1. cubic CaF2 (No. 225), vacancy on the fluorine sublattice paired with an oxygen-for-fluorine substitution, charge 0, atom: Ca with 1 O at 2.21 Å and 6 F at 2.31 to 2.42 Å, 2.2 Å from the defect: PBEsol ΔSCF on r²SCAN geometries (remark: such values missed their lab check, which had only other elements) core-level Ca 2p binding-energy shift (relative to the perfect crystal) -1.01 eV
2. Cl atom transfer from adsorbed TaCl3 to the Si-terminated TaSi2(10-12) surface, leaving TaCl2*: RPBE//rev-vdW-DF2 (remark: may be bound too weakly, as this method favours another spin; the saddle is mainly another motion than the bond's breaking) energy of the transition state relative to the gas-phase reactant -2.63 eV
3. Cu(111) (clean surface), reaction [C4H9S]* + TaCl5 → Cl* + [C4H9S]TaCl4 at a full inhibitor layer of butanethiol (bound by BuSH → C4H9S* + ½ H2; 6.1 per nm²), less one molecule per cell,, 1.48 nm² cell, gas at 10 Pa: transition-state theory on optB88-vdW//r²SCAN+rVV10 (remark: not checked against measurements; from a constrained structure, not a true saddle; the top may be a constrained point on the way into the layer; with estimated vibrations) log10 of the net rate per site in s⁻¹, ignoring competing reactions (250 °C) -4.4, log10 of the net rate per site in s⁻¹, ignoring competing reactions (400 °C) -3.6, log10 of the net rate per site in s⁻¹, ignoring competing reactions (550 °C) -3.1
4. cubic Sc2O3 (Ia-3), B on Sc's site, on the 24d site with 6 O neighbours at a mean 2.12 Å: r²SCAN with HSE06 band edges + a polaron self-interaction correction (remark: the host's gap may be too narrow; the carriers probably lie mostly on the host's atoms) transition level above valence band (+1/0) 1.25 eV, transition level below conduction band (+1/0) 4.44 eV